Simulation summary

formula & space group & case & method & remark & ionization energy [eV] & measured \\
\hline
CoGeTe & Pbca & (100) slab, terminated by Ge over Te, from the bulk band edges & HSE06 & - & 5.2 & - \\
Ca3SeS2 & P-3m1 & (10-10) surface, ending in Ca (out of CaS) over S (out of CaS) and CaSe, from the bulk band edges & HSE06 & - & 3.3 & - \\
Ti₃La₂O₉ & C2/m & (311̄) slab, terminated by La₂O₃ over Ti₃O₆, from the bulk band edges & r²SCAN & - & 4.8 & - \\
InYBa₂Se₅ & Cmc2₁ & (100) slab, terminated by half a layer of InYBa2Se5 over InYBa2Se5, from the bulk band edges & r2SCAN+rVV10 & - & 5.0 & - \\
alpha-SrSiO₃ & C2/c & (110) slab, terminated by half a layer of Sr over O, from the bulk band edges & HSE06 & - & 6.9 & - \\
C₂H₆CdO₆ & P2₁/c & (001) slab, terminated by HO over half a layer of H, H and CO, from the bulk band edges & r2SCAN+rVV10 & - & 7.2 & - \\
GdTlTe₂ & R3̄m & (0001) slab, terminated by half a layer of Tl over Te, from the bulk band edges & r2SCAN+rVV10 & - & 3.5 & - \\
LiCrP2O7 & P21 & (100) surface, ending in O over O, from the bulk band edges & HSE06 & - & 9.1 & - \\
ErMoB4 & Pbam & (211) surface, ending in Mo2B7 over Er2B, from the bulk band edges & r²SCAN & 4f levels left out & 4.3 & - \\
C₁₂H₁₀Cl₃N₂Sb & P1̄ & (001) slab, terminated by Cl over 5 H, from the bulk band edges & HSE06 & - & 6.4 & - \\
Au₂ZnF₈ & P2₁/c & (010) slab, terminated by F over AuF₂ (out of AuF₃), F (out of AuF₃) and Zn, from the bulk band edges & HSE06 & - & 9.9 & - \\
SnSc₂MgO₆ & R3 & (112̄0) slab, terminated by O over 2 O, from the bulk band edges & r²SCAN & - & 7.7 & - \\
MgNa₃HP₂O₈ & P1̄ & (001) slab, terminated by half a layer of NaH over O, from the bulk band edges & r²SCAN & - & 6.1 & - \\
tetragonal CsPb2Cl5 & I4/mcm & (001) surface, ending in half a plane of Cs over 2 Cl, from the bulk band edges & r2SCAN+rVV10 & - & 5.5 & - \\
AlCs₃O₃ & P2₁/c & (110) slab, terminated by Cs over Cs, O (out of CsO), CsO, Cs, AlO, O, AlO, Cs, O (out of CsO) and CsO, from the bulk band edges & HSE06 & - & 3.3 & - \\
CaF₂ & Fm3̄m & (331) slab, terminated by F over Ca, from the bulk band edges & r²SCAN & - & 7.9 & CaF2 (Fm-3m): ionisation energy = 11.96 eV (printed as work function, counted from valence band top) \\